First-principles data

## clean AlN(10-10) slab, N atom (in H3N2; bonded to H and N, and to Al of the surface) of the adsorbed product of the step N2H4 → NHNH2* + H* (N2H4 dissociates at a bond to H), at a coverage of 1.08/nm²
r2SCAN ΔSCF on r2SCAN+rVV10 geometries results
remark: its lab check passed, but had no case like this; the product may have lower forms
EB(N 1s) (adsorbate-free surface E_vac = 0, calibrated to one experimental line): 403.57 eV
ΔEB(N 1s) relative to the substrate line: 2.46 eV
ΔBE_initial(N 1s) vs. substrate peak: 1.27 eV
final-state component of the N 1s CLS (referenced to the substrate line): 1.19 eV